DFT results

When Be3Cd3S5Se in P3m1 is calculated with PET-OMAD-S (machine-learned potential), the bulk modulus is 67 GPa.
When tetragonal Y$_5$Ga in P4/mmm is calculated with PBEsol, the volume is 28.1 Å³ per atom.